Calculations on antisite nitrogen on the boron sublattice in c-boron nitride (charge +1, spin 1/2, about C3v symmetry, nucleus: B with 4 N at 1.54 to 1.57 Å, 4.22 Å from the atom with the most spin, mean of 3 alike) with HSE06 yield a C_Q(¹¹B) of 0.57 MHz, an EFG asymmetry (V_xx − V_yy)/V_zz of 0.30, an integrated spin magnetization in the atom's Voronoi volume of 0.006 electrons, a s-orbital spin population in the atom's PAW sphere of 0.001 electrons and a spin-up minus spin-down p occupation in the atom's PAW sphere of 0.003 electrons. Calculations on an As atom (in AsH; bonded to H, and to N and Si of the surface) of reacted AsH3 (split into AsH (on N and Si), H (on Si) and H (on N)) on bare β-Si3N4(0001) (coverage 0.67 per nm²) with r2SCAN ΔSCF on r2SCAN+rVV10 geometries (remark: its lab check passed, but had no case like this; the surface is metastable, as it has a lower form; its calibration, in a metal, may not carry over; other products may be lower) yield an E_B(As 3d5/2) (adsorbate-free surface E_vac = 0, calibrated to one experimental line) of 47.70 eV.